Ni1 Se2 Zn1 in R$\bar{3}$m, rhombohedral by DFT-PBEsol → D(E) averaged from about 0.2 eV below to about 0.2 eV above E$_{F}$ 0.585 states/eV per atom, mean magnitude of the group velocity on the Fermi surface 5.311 10⁵ m/s
Ru2NiAl3 in Pmmm by PET-MAD-S 1.6 (machine-learned potential) → cell volume per atom 12.8 Å^3/atom
Co1 Ir1 Ru2 in P$\bar{6}$m2, hexagonal by DFT-PBE (remark: doubtful: it includes the strain energy of another functional's geometry) → formation enthalpy 0.09 eV per atom
S1 Se1 Zn2 in P3m1, trigonal by Stillinger-Weber (force field) → cell volume per atom 21.4 Å^3/atom